According to HSE06, a N-on-O substitution (N_O) in anatase (TiO₂) (net spin 1 μB at charge +2 and 0 μB at charge +1, in a metastable form at charge +1) (remark: one charge is never the lowest (negative U); it has rearranged away from the named sites; a lower electronic state was found; the host also self-traps holes; such energies were too low in their lab check) has a vertical emission energy for recombination of a valence band hole with the defect in charge state +1 of 1.51 eV.
At the r2SCAN on HSE06 geometries level, S on C's site in C (space group Fd-3m) (charge +1, spin 1/2, about C3v symmetry, nucleus: C with 4 C at 1.54 to 1.56 Å, 2.83 Å from the atom with the most spin, mean of 3 alike) shows an integrated spin magnetization in the atom's Voronoi volume of 0.005 electrons.
According to r2SCAN+rVV10, an initially uncovered monoclinic-phase WO₃ (001) facet following adsorption of 5.5 HBr per square nanometre (1.08 nm² cell) (remark: from a provisional projection) has an average H–O ICOHP of added H bonded to 1 O of -8.03 eV and a mean hydrogen–oxygen bond order (ICOBI) for added hydrogen bound to 1 O of 0.64.
At the HSE06 on r2SCAN geometries level, an O atom (bonded to 2 Ga and 1 Zn; 2.86 Å from the defect) at interstitial H (charge -1; as a hydroxyl; nearest metals Ga at 2.3 Å, Zn at 2.4 Å, Zn at 2.6 Å, Zn at 2.7 Å and Zn at 3.0 Å) in non-crystalline Ga-Zn oxide of metal composition Ga:Zn = 1:2 (remark: such values missed their lab check; a learned potential made the glass; metals trap two of the electrons, and in HSE06 such forms are almost never as stable as charge +1; includes a lasting rearrangement of the glass) shows a ¹⁷O quadrupolar coupling constant C_Q of 5.64 MHz.
At the RPBE level, a 2-atom tantalum cluster on oxygen-covered Mo(110) (1/2 monolayer, three-fold hollows, 2×1) (lowest form found, including any reaction with the surface) (remark: the same calculation in r2SCAN+rVV10 missed its lab check; it reacts with the surface, and a lower structure may well be missing) shows an energy gain per atom on clustering of isolated adatoms (positive if clustering is favorable) of 1.21 eV, an energy per atom above the bulk-metal reference of 0.07 eV and an E_b = (E_slab + n E_atom − E_cluster/slab)/n of 7.40 eV.
At the DD-PBE0 on HSE06 geometries level, a Se-on-O substitution (Se_O) in monoclinic ZrO₂ (space group P2₁/c) (charge +1, spin 1/2, on the O site with 3 Zr at a mean 2.09 Å, about C1 symmetry, nucleus: Zr with 6 O at 2.05 to 2.28 Å and 1 Se at 2.54 Å, 2.54 Å from the atom with the most spin) (remark: this charge is never the stable one; the isotropic part lacks core polarization) shows a ⁹¹Zr anisotropic hyperfine coupling constant b (A∥ = a + 2b) of -4.89 MHz.
According to LAK on r2SCAN geometries, an O atom (bonded to 3 In; 3.15 Å from the defect) at an O vacancy holding two H (charge 0; as two H on metals; the missing O was bonded to 4 In; nearest metals In at 2.2 Å, In at 2.2 Å, In at 2.3 Å, In at 2.4 Å and Ga at 3.7 Å) in non-crystalline In-Ga oxide of metal composition In:Ga = 2:1 (remark: such values missed their lab check; a learned potential made the glass) has a ¹⁷O quadrupolar coupling constant C_Q of 5.25 MHz.
At the binary-encounter-Bethe (BEB) theory on G0W0 levels//ωB97X-D3(BJ) level, gaseous ZrCl4(NHMe2) (name: tetrachloro(dimethylamine)zirconium) (remark: not checked against measurements) shows a total electron-impact ionization cross section at 100 eV of 25.5 Å², a total electron-impact ionization cross section at 200 eV of 19.9 Å², a total electron-impact ionization cross section at 500 eV of 11.5 Å² and a total electron-impact ionization cross section at 1000 eV of 6.90 Å².
At the ωB97M-V/SMD//B3LYP-D4 level, the rupture of the Si–N linkage upon H₂PO₄⁻ attack on Si(NH₂)F₂–N(SiH₃)₂ (a molecular model of silicon nitride) in aqueous media (3 further explicit waters, etchant at 1 mol/L, associative path) (remark: this method missed its lab check; no saddle was found, so a constrained structure stands in for it) shows a free energy of the Si–O bond-forming transition state TS1 relative to the isolated reactants at 25 °C of 30.0 kJ mol⁻¹.
At the r2SCAN level, vacancy-assisted Pt migration in orthorhombic TiSi₂ (space group Cmcm) (on Si's site, paired with a vacancy of Si, axes a < c < b, rich limits set by the pure elements or spontaneous vacancies, ignoring other compounds) (remark: this method missed its lab check; diffusion in real samples may be far faster) shows a Q with thermal equilibrium vacancies (Ti-rich limit) of 1.59 eV and a Q with thermal equilibrium vacancies (Si-rich limit) of 2.30 eV.
At the HISS + one-dimensional multiphonon theory with HSE06 coupling level, a complex of a W-on-Hf substitution and a Si-on-Hf substitution (W_Hf–Si_Hf) in monoclinic HfO₂ (net spin 1 μB at charge +1 and 2 μB at charge 0, in a metastable form at charge 0) (remark: from an extrapolated curve; other routes probably dominate; such values missed their lab check badly, and real capture can be far faster) shows a direct MPE electron capture cross section at 300 K (initial charge +1) of 4.3e-16 cm².
At the r2SCAN+rVV10 level, the etch step (*O)3SiF + PF5(g) → (*O)2SiF2 + *OPF4 (PF5 breaking the Si-O back bond) on amorphous SiO2 with 4.1 OH per nm² (at the Si that starts bonded to F at 1.58, O at 1.60, O at 1.61 and O at 1.63 Å, whose 1.60 Å bond breaks, 1.45 nm² cell) (remark: one patch of a glass that a learned potential made; one site of one small amorphous model; the reference surface relaxed to a lower form; the surface is metastable, as it has a lower form) shows a zero-point energy correction to the barrier relative to the adsorbed reactant of 0.01 eV, a zero-point energy difference, transition state minus isolated reactants of 0.03 eV, a zero-point contribution to the adsorption energy of the reactant of 0.02 eV and a zero-point term in the energy of reaction, referenced to the separated reactants of 0.02 eV.
According to r2SCAN on HSE06 geometries, a complex of an Al-site vacancy and a Hf-on-Al substitution (V_Al–Hf_Al) in theta-Al₂O₃ (charge 0, spin 1, on the Al site with 4 O at a mean 1.77 Å and the Al site with 4 O at a mean 1.77 Å, about Cs symmetry, nucleus: Hf with 6 O at 1.83 to 2.28 Å, part of the defect, 3.36 Å from the atom with the most spin) (remark: the ground state is unsure; the isotropic part lacks core polarization) has an isotropic component of the ¹⁷⁷Hf hyperfine tensor of -0.05 MHz and an axial part (A∥ − A_iso)/2 of the ¹⁷⁷Hf hyperfine tensor of 0.03 MHz.
At the rev-vdW-DF2 level, Ru(acac)2 adsorbed on Al-terminated RuAl(100) precovered with 7.4 Al per nm² (1.61 nm² cell, acac: acetylacetonate) shows a shortest adsorbate-to-substrate Ru–Al bond distance of 2.48 Å, a shortest adsorbate-to-substrate C–Al bond distance of 2.00 Å, a shortest adsorbate-to-substrate O–Al bond distance of 1.81 Å, a largest C-C bond length inside the adsorbate of 1.52 Å, a longest carbon-oxygen bond length in the adsorbate of 1.55 Å and a longest ruthenium-carbon bond length in the adsorbate of 2.25 Å.
According to RPBE ΔSCF on r2SCAN+rVV10 geometries, a C atom (bonded to 2 H, C and In) of intact adsorbed (3-dimethylaminopropyl)dimethylindium on adsorbate-free Cu (111) facet (coverage 1.14 per nm²) (remark: not checked against measurements; partly dissociated, with a bond stretched by over 18%; at best metastable, as a reacted form is lower) has a core-level C 1s binding-energy shift (relative to C bonded to 2 H, C and In in gaseous InMe2(dmp), after adding the adsorbate-free surface's work function) of -1.15 eV.
According to HSE06, a Pd-on-Ga substitution (Pd_Ga) in cubic GaAs (net spin 2 μB at charge -1 and 1 μB at charge -2) (remark: the spin is unsure) has a transition level ε(1-/2-) measured from the VBM of 1.09 eV and a transition level ε(1-/2-) measured down from the CBM of 0.26 eV.
At the r2SCAN level, a S-on-O substitution (S_O) in ordered Hf₀.₅Zr₀.₅O₂ (space group Pc) (on the O site with 2 Hf + 2 Zr neighbours at a mean 2.19 Å, net spin 1 μB at charge +5 and 0 μB at charge +4, in a metastable form at charge +4) (remark: it has rearranged away from the named sites; one charge is never the lowest (negative U); an unsure charge correction; one vibration describes it poorly; a lower structure may be missing; from an extrapolated curve; such values missed their lab check) shows an electron–phonon coupling strength (Huang–Rhys factor) in charge state +5, from the geometry of charge state +4 of 38.
At the r2SCAN level, a Zn atom (bonded to 4 O; 3.30 Å from the defect) at an O vacancy holding two H (charge 0; as two H on metals; the missing O was bonded to 1 Ga and 3 Zn; nearest metals Ga at 1.6 Å, Zn at 2.1 Å, Zn at 2.2 Å, Zn at 3.0 Å and Zn at 3.5 Å) in non-crystalline Ga-Zn oxide of metal composition Ga:Zn = 1:5 (remark: not checked against measurements; a learned potential made the glass; includes a lasting rearrangement of the glass; with the core hole its sign may differ) shows an initial-state zinc 1s core-electron binding energy minus its mean value in the film without defects of -0.07 eV and an initial-state Zn 1s core-level shift (CLS) from the same atom's binding energy in the pristine structure of 0.25 eV.
At the PBE0-D3(BJ)//ωB97X-D3(BJ) level, the reactant complex of the gas-phase abstraction MoI4 + SiCl3 → MoI3 + SiCl3I (quartet) (remark: not checked against measurements) shows a relative enthalpy at 298 K (vs. separated reactants) of -69.9 kJ mol⁻¹.
According to r2SCAN, F at the Cu(001)/TiN(001) coincidence interface (one solute atom per 0.83 nm², matched at 13:9 surface cells, rotated by 33.7°, TiN strained by 1.5% and 1.5%) (remark: this method missed its lab check; an idealized interface, with no sites tried inside the TiN) has a change in Griffith work of interfacial separation per solute atom (Rice-Wang, negative if embrittling), solute on the copper fracture surface of -1.02 eV and a ΔW_sep (solute on the Cu fracture surface) of -0.20 J/m2.
At the r2SCAN ΔSCF on r2SCAN+rVV10 geometries level, a C atom (bonded to 3 H and N; one of 8 alike) of intact adsorbed Sn(NMe2)4 on p(2×2) asymmetric-dimer reconstruction of clean Ge(100) (coverage 0.78 per nm²) (remark: not checked against measurements; at best metastable, as a reacted form is lower) shows an initial-state component of the C 1s chemical shift with respect to C with one N and 3 H neighbours in tetrakis(dimethylamido)tin(IV) vapour of 1.52 eV.
At the HSE06 level, a complex of an Al-site vacancy and a S-on-N substitution (V_Al–S_N) in wurtzite AlN (charge -1, spin 1/2, about C1 symmetry, nucleus: N with 3 Al at 1.87 to 1.89 Å, with the most spin) shows a smallest-magnitude principal value of the ¹⁴N hyperfine tensor of -7.11 MHz, a principal component of A(¹⁴N) with the second-largest magnitude of -7.20 MHz, a principal ¹⁴N hyperfine coupling constant of largest magnitude of 106 MHz and a core-polarization correction to the ¹⁴N Fermi-contact hyperfine coupling of -37.3 MHz.
According to harmonic transition-state theory on rev-vdW-DF2, the reaction Hf(CpH)(NH2)CpCl* → Hf(CpH)(NH2)(Cp)* + Cl* on Hf/N-terminated HfN(100) (remark: this method missed its lab check on barriers) has a log10 of the rate constant of the forward reaction in s⁻¹ at 200 °C of 9.8, a log10 of the rate constant of the forward reaction in s⁻¹ at 300 °C of 10.4, a log10 of the rate constant of the forward reaction in s⁻¹ at 400 °C of 10.8 and a common logarithm of the rate constant of the back reaction in s⁻¹ per site, at 300 °C and unit coverages of 9.7.
At the r2SCAN level, a Zn atom (with a share of the trapped electrons; neighbours O at 1.91, 2.03 and 2.17 Å; nearest metal Zn at 2.55 Å; 1.9 Å from the defect) at an O vacancy holding one H (charge -1; as H on metal; the missing O was bonded to 1 In and 3 Zn; nearest metals Zn at 1.9 Å, Zn at 2.1 Å, Zn at 2.1 Å, In at 2.2 Å and Zn at 3.1 Å) in non-crystalline In-Zn oxide of metal composition In:Zn = 1:3 (remark: such values missed their lab check; a learned potential made the glass; it may ionize in a larger cell; metals trap two of the electrons, and in HSE06 such forms are almost never as stable as charge +1) shows a C_Q(⁶⁷Zn) of -23.8 MHz and an electric field gradient asymmetry parameter of 0.77.
According to HSE06 on r2SCAN geometries, an O atom (bonded to 4 In; 3.08 Å from the defect) at an O vacancy holding two H (charge 0; as two H on metals; the missing O was bonded to 2 In and 1 Zn; nearest metals Zn at 2.0 Å, In at 2.2 Å, In at 2.5 Å, Zn at 2.7 Å and In at 3.5 Å) in amorphous In-Zn oxide (In:Zn = 5:1) (remark: such values missed their lab check; a learned potential made the glass; includes a lasting rearrangement of the glass) has a ¹⁷O quadrupolar coupling constant C_Q of -2.01 MHz.
At the r2SCAN on HSE06 geometries level, a complex of a H interstitial defect and a Si-on-In substitution (Hᵢ–Si_In) in zinc-blende InP (charge +1, spin 1/2, about C3v symmetry, nucleus: P with 1 H at 1.58 Å and 3 In at 2.55 Å, with the most spin) (remark: this charge is never the stable one; the isotropic part lacks core polarization) shows an A_iso(³¹P) of 361 MHz and a dipolar ³¹P hyperfine coupling T (A∥ = A_iso + 2T) of 122 MHz.
At the DD-RSH-CAM level, a Co-on-Ge substitution (Co_Ge) in triclinic ordered GeSe₀.₇₅S₀.₂₅ (space group P1̄) (an ordered alloy, on the 2i site with 1 S + 2 Se neighbours at a mean 2.53 Å) (remark: this charge state isn't settled) shows a nearest-neighbour Co–S distance, charge state 0 of 2.38 Å, a displacement of Co from the lattice site in charge state 0 of 0.60 Å, a nearest-neighbour Co–S distance, charge state -1 of 2.44 Å, a displacement of Co from the lattice site in charge state -1 of 0.48 Å, a nearest-neighbour Co–S distance, charge state -2 of 2.44 Å and a displacement of Co from the lattice site in charge state -2 of 0.37 Å.
At the r2SCAN ΔSCF on r2SCAN+rVV10 geometries level, a C atom (in C5H7O2; bonded to O and 2 C; one of 2 alike) of reacted acetylacetone (enol) (split into C5H7O2 (on Zn) and H (on O)) on wurtzite ZnO(101̄0) hydroxylated to 3.0 terminal and 3.0 bridging OH plus 3.0 adsorbed H₂O per nm² (coverage 0.75 per nm²) (remark: not checked against measurements; other products may be lower; less sure, as electrons probably drifted into a level that the hole pulls down) shows a C 1s BE shift vs. C bound to O and 2 C in Hacac vapor, r(C–O) 1.25 Å, r(C–C) 1.43–1.50 Å of -1.25 eV and a final-state (screening) part of the C 1s shift (relative to C bonded to O and 2 C in gaseous Hacac, C-O 1.25 Å, C-C 1.43 to 1.50 Å) of -1.33 eV.
At the r2SCAN level, P on Si's site next to interstitial F in zinc-blende SiGe (space group F-43m) (an ordered alloy, charge 0, Cs symmetry, local vibrational mode: the 5th highest of 7, in a phonon gap) shows a proportion of the vibrational mode's kinetic energy localised on the fluorine of the defect of 0.46, a fractional contribution to the mode kinetic energy from a Si neighbour 1.83 Å away from the F of the defect of 0.23, a fraction of the mode's kinetic energy on a nearby Ge atom (larger contribution of 2 such atoms) of 0.09, a fractional contribution to the mode kinetic energy from a Ge neighbour 2.46 Å away from the P of the defect of 0.04, a proportion of the vibrational mode's kinetic energy localised on the phosphorus of the defect of 0.02 and a fraction of the mode's kinetic energy on a nearby Ge atom (smaller contribution of 2 such atoms) of 0.02.
At the r2SCAN+rVV10//rev-vdW-DF2 level, NH₃* + I* → NH₂* + HI* on ScSi(010) (axes c < a < b) with mixed Sc/Si termination (remark: the same calculation in rev-vdW-DF2 missed its lab check; a lower path, on which other bonds change too, may exist) shows an activation barrier from reactants adsorbed at infinite separation of 2.44 eV.
According to optB86b-vdW, a SnS₂ bilayer with antiparallel layers shifting laterally from AbC AcB to AbC BaC stacking order (at +4% biaxial strain, sites lettered from the bottom, anions in capitals) (remark: not checked against measurements; this method probably binds layers somewhat too strongly) has an interlayer cohesive energy of 19.96 meV Å⁻², a sliding energy barrier of 25.68 meV per unit cell and a sliding energy barrier per unit area of 2.036 meV Å⁻².
According to optB88-vdW//rev-vdW-DF2, Ir–ring bond cleavage in Ir(cyclo[CCHCHCHCH])(CO)₂* on Ir(100) to give adsorbed Ir(CO)₂ and adsorbed cyclo[CCHCHCHCH] (remark: this method puts whole depositions too far uphill; an adsorbate's ring lies on the surface, and has nearly left its metal) has an energy change of the surface reaction, each species adsorbed on its own of 0.45 eV.